Computed values

α-cristobalite SiO<sub>2</sub> (101) face, 4.9 single silanols per square nanometre, after adding 4.9 HCl units per square nanometre, recoil ejection of HCl from the surface, 1.63 nm² cell at 0 K, HCl (no covalent bonds to the surface, H 0.34 Å under the highest atom) kicked as a whole along the outward normal by r²SCAN -> H-Cl bond length within the group (before the kick) 1.34 Å, H-Cl distance at its nearest contact with the surface (before the kick) 1.98 Å, total Bader charge of the group (before the kick) -0.05 e, Bader charge of the kicked H (before the kick) 0.41 e